Q: What does r2SCAN-D4//ωB97X-D3(BJ) give for the reactant complex of the gas-phase reaction HfCp2Cl2 + Si(OH)(NH2)3 → Hf(OSi(NH2)3)Cp2Cl + HCl (singlet; second reactant: a molecular model of a silanol on nitride; surface modeled: silicon nitride) (remark: not checked against measurements)?
A: The ΔH(298 K) relative to separated reactants is -33.2 kJ/mol.